Task: estimate the HSE06 on r²SCAN+rVV10 geometries result for a freestanding rutile-type TiO2 (P42/mnm) nanosheet with (001) faces and a thickness of 5 cation layers (nothing adsorbed on either face) (remark: not checked against measurements; the k-mesh can miss a band edge).
Answer: mean electron affinity χ of the two faces, referenced to the bulk conduction band minimum 2.86 eV